First-principles data

Formula, Symmetry, Case, Method, mh* (harmonic average over directions) [mₑ], Energy difference ΔE with respect to the unstrained lattice [meV/atom], Average in-plane stress (tensile positive) [GPa]
SnGeSi2O8, Cmm2, "(001) biaxial strain, ε∥ = -3%, ε⊥ = 0", LAK, 1.363, 32.89, -19.60